Q: What does r2SCAN give for rhombohedral Au<sub>9</sub>BaSb<sub>2</sub> (R-3m)?
A: The volume per atom is 23 A^3/atom.

Q: What does r2SCAN give for orthorhombic HfEr<sub>2</sub>S<sub>5</sub> (Pnma)?
A: The volume per atom is 20 A^3/atom.

Task: estimate the r2SCAN result for monoclinic CuCaKH<sub>4</sub> (P2<sub>1</sub>/m).
Answer: volume per atom 15 A^3/atom

Task: estimate the r2SCAN result for orthorhombic IrCaP (Pmc2<sub>1</sub>).
Answer: volume per atom 19 A^3/atom